Computed values

| Crystal | Space group | System | Method | Result |
|---|---|---|---|---|
| TiH₂Cl₃ | P6₃/mmc | - | r²SCAN+U+rVV10 shifted to the HSE06 gap | refractive index at 589 nm (E ⊥ c) 1.80; refractive index for 589 nm light polarised parallel to the c-axis 2.02 |
| Ba₅Bi₂O₂ | P4/mmm | - | r²SCAN+rVV10 | bulk modulus B0 40 GPa |
| YRh₂Pt | R-3m | - | r2SCAN meta-GGA | ħω_p 3.36 eV; square root of the mean-square Fermi velocity 4.16 ×10⁵ m/s; λ × ρ0 18.8 ×10⁻¹⁶ Ω m²; minimum plasma frequency 3.22 eV; max. plasma freq. 3.42 eV; ρλ product along the best axis 18.5 ×10⁻¹⁶ Ω m² |
| BaLaNi₁₀ | Pmmm | - | r2SCAN meta-GGA | calculated band-gap energy 0.00 eV |
| La₂Pd₄BiAs₃ | P-4m2 | - | r2SCAN meta-GGA | interband ε2 averaged over 800–2500 nm 29 |
| La4CoSnSb | Cmcm | - | r2SCAN meta-GGA | real part of the dielectric constant at a wavelength of 633 nm 5.9; optical dielectric constant (imaginary part, 633 nm) 15 |
| Ta2VS6 | Cm | - | r²SCAN+rVV10 | Ta 5d PDOS per atom integrated over occupied states 3.7; V 3d PDOS per atom integrated over occupied states 3.8; centre of gravity of the occupied V 3d states with respect to the top of the valence band -1.79 eV; S 3p PDOS per atom integrated over occupied states 4.4; centre of gravity of the occupied S 3p states with respect to the top of the valence band -2.90 eV |
| NiIBr | P6₃mc | - | r²SCAN+U+rVV10 shifted to the HSE06 gap | long-wavelength limit of the optical refractive index n∞ 2.26; electronic dielectric constant 5.11; index of refraction n for 589 nm light 2.40; birefringence Δn at long wavelengths 0.105; birefringence value (Δn) at λ = 589 nm 0.131; E_onset (direct absorption, α = 1/μm) 2.97 eV |
| LaAl₃Ge₃ | R-3 | - | r2SCAN meta-GGA | ħω_p 0.49 eV; square root of the mean-square Fermi velocity 2.36 ×10⁵ m/s; λ × ρ0 545 ×10⁻¹⁶ Ω m²; minimum plasma frequency 0.36 eV; max. plasma freq. 0.54 eV; ρλ product along the best axis 455 ×10⁻¹⁶ Ω m² |
| BiGaCr2S6 | P21/m | - | r2SCAN meta-GGA | net spin moment 0.00 μ_B/atom |
| Ni₁₂Al₃Si | P4/mmm | - | r2SCAN meta-GGA | elastic constant C11 290 GPa; elastic constant C12 172 GPa; elastic constant C13 170 GPa; elastic constant C33 291 GPa; elastic constant C44 152 GPa; elastic constant C66 151 GPa |
| TaRh4In3 | P4/mmm | - | r2SCAN meta-GGA | Ta-5d N(EF) per eV per Ta atom 1.55; Rh-4d N(EF) per eV per Rh atom 0.48; In-5s N(EF) per eV per In atom 0.027; In-5p N(EF) per eV per In atom 0.15 |
| Li₆VAt₈ | Fm-3m | - | r²SCAN+rVV10 | net spin moment 0.00 μ_B/atom |
| SrLaZnGa | F-43m | - | r2SCAN meta-GGA | 450 nm reflectance 67 %; 550 nm reflectance 67 %; 633 nm reflectance 63 %; 650 nm reflectance 61 % |
| Sr₃In₂O₅F₂ | I4/mmm | - | r2SCAN meta-GGA | energy separation ΔE to the next valence band 0.00 eV |
| V2GeC | P63/mmc | - | r2SCAN meta-GGA | resistivity × MFP, worst axis 11.9 ×10⁻¹⁶ Ω m² |
| L10 CoNi | - | - | r2SCAN meta-GGA | real part of the dielectric constant at a wavelength of 633 nm -8.9; optical dielectric constant (imaginary part, 633 nm) 23 |
| Ag2InBSe4 | I-4 | - | HSE06 hybrid DFT | calculated smallest direct gap 1.63 eV; calculated energy gap including spin-orbit interaction 1.50 eV |
| SbAs₂Se₆ | C2/c | - | r²SCAN+rVV10 | Se–Se nearest-neighbor distance 2.35 Å; closest As–Se contact distance 2.40 Å; closest Sb–Se contact distance 2.73 Å |
| SrLa2Pd9 | R-3m | - | r2SCAN meta-GGA | Vzz at the Sr nucleus 8.50 ×10²¹ V/m²; quadrupole asymmetry parameter for strontium 0.00; magnitude of the Sr quadrupole coupling constant 62.7 MHz; frequency of the uppermost Sr NQR line 10.4 MHz; Vzz at the La nucleus 2.99 ×10²¹ V/m²; quadrupole asymmetry parameter for lanthanum 0.00 |
| Cs2AgTaS4 | Fddd | - | r²SCAN+rVV10 | hydrostatic pressure coefficient of the energy gap -52.9 meV/GPa; calculated slope of Eg versus the natural logarithm of volume 0.95 eV; calculated logarithmic volume derivative of the minimum direct bandgap 0.02 eV; B 18.0 GPa |
| KTlHg2F8 | P2/m | - | r2SCAN meta-GGA | calculated band-gap energy 2.12 eV |
| ScTi₂Se₄ | C2/m | - | r2SCAN meta-GGA | resistivity × MFP, worst axis 441 ×10⁻¹⁶ Ω m² |
| Rb₃NpF₈ | I4/mmm | - | HSE06 hybrid DFT | calculated band-gap energy 3.39 eV |
| BiMg₃₀CoO₃₂ | P4/mmm | - | r²SCAN+U | magnetic moment on the cobalt atom 1.85 Bohr magnetons |
| Ni₄IrPt₄ | I4/mmm | Ir-193 Mossbauer data | r2SCAN meta-GGA | Ir isomer shift relative to Ir metal 0.48 mm/s |
| K₂Ac₂Ti₃O₁₀ | I4/mmm | - | HSE06 hybrid DFT | calculated smallest direct gap 3.59 eV; calculated energy gap including spin-orbit interaction 3.47 eV; calculated SOC-corrected minimum direct gap 3.47 eV |
| Ti₂Ta₃Rh | C2/m | - | r2SCAN meta-GGA | 450 nm reflectance 53 %; 550 nm reflectance 60 %; 633 nm reflectance 62 %; 650 nm reflectance 63 % |
| AgAuIn | P4/nmm | - | r2SCAN meta-GGA | resistivity × MFP, worst axis 13.4 ×10⁻¹⁶ Ω m² |
| SrLa₂Te₃ | Immm | - | r²SCAN+rVV10 | mean Bader basin volume V_Bader of Sr 19.9 Å3; mean Bader basin volume V_Bader of La 25.2 Å3; mean Bader basin volume V_Bader of Te 45.6 Å3 |
| Ca₄InSnP₂ | Amm2 | - | r²SCAN+rVV10 | Vzz at the In nucleus -4.35 ×10²¹ V/m²; quadrupole asymmetry parameter for indium 0.74; magnitude of the In quadrupole coupling constant 81.3 MHz; frequency of the uppermost In NQR line 12.9 MHz; Vzz at the Sn nucleus 11.0 ×10²¹ V/m²; quadrupole asymmetry parameter for tin 0.30 |
| YMg₂Au₃ | P-3m1 | - | r2SCAN meta-GGA | Y-4d N(EF) per eV per Y atom 1.03; Au-5d N(EF) per eV per Au atom 0.054 |